| Compound | Symmetry | Case | Functional | Remark | Calculated E_gap [eV] | experimental value |
|---|---|---|---|---|---|---|
| AgGaOS | P2_1/c, No. 14 | (001) face, 8.7 Å thick layer | PBEsol | - | 1.74 | - |
| Li2BaAsP | Fmm2, No. 42 | - | r²SCAN-L | - | 0.47 | - |
| chrome carbide | Cmcm, No. 63 | - | HSE06 | - | 0.00 | Cr3C2 (Pnma): band gap 0 eV (metallic, no gap) |
| Sc6NiZn5 | Cmmm, No. 65 | - | r2SCAN | - | 0.00 | - |
| YbHg | Pm-3m, No. 221 | (110) face, 15.6 Å thick layer | r2SCAN | - | 0.00 | - |
| La2YSc | R3m, No. 160 | (11-20) face, 3.5 Å thick layer | HSE06 | - | 0.00 | - |
| HgMg2S2Te | P3m1, No. 156 | - | r²SCAN+D3(BJ) | - | 0.68 | - |
| TiTaSi | I4/mmm, No. 139 | - | SG4 | - | 0.00 | - |
| Mn2Ge | I4/mmm, No. 139 | (001) face, 6.1 Å thick layer | LDA | - | 0.00 | - |
| Au5In | P2/m, No. 10 | (110) face, 11.4 Å thick layer | WC | - | 0.00 | - |
| ordered Ta0.5Nb0.5W3 | Imm2, No. 44 | - | HSE06 | - | 0.00 | - |
| HfZr2Cu | P4/mmm, No. 123 | (110) face, 6.7 Å thick layer | HSE06 | - | 0.00 | - |
| Ga4AlP3Sb2 | Cm, No. 8 | - | HSEsol+SOC | - | 1.09 | - |
| Pu4O4ICl3 | I4mm, No. 107 | - | HSE06 | doubtful | 1.60 | - |
| CsRbLi2SiO4 | P-1, No. 2 | - | r2SCAN | - | 4.98 | - |
| Ca8Rh | Fm-3m, No. 225 | - | HSE06 | - | 0.00 | - |
| Cu2CdSiSSe3 | Cm | (010) surface, 8.0 Å film | N12-SX | - | 2.24 | - |
| CoAuCu4Sn6 | C2/m | - | HSE06 | - | 0.00 | - |
| Ti5Cu | Cmmm | (100) surface, 6.0 Å film | PBEsol | - | 0.00 | - |
| Mg2CdHgSe4 | P3m1 | (11-20) surface, 6.4 Å film | HSE06 | - | 2.65 | - |
| FeCo4Ga5 | P4/mmm, No. 123 | (110) face, 8.0 Å thick layer | HSE06 | - | 0.00 | - |
| In2AlGaSSe3 | Pm | - | HSE06+D3(BJ) | - | 1.59 | - |
| PdNi4 | I4/m, No. 87 | (110) face, 8.0 Å thick layer | HSE06 | - | 0.00 | - |
| Sc8Sn2Se3S3 | C2/m | - | HSE06 | - | 0.00 | - |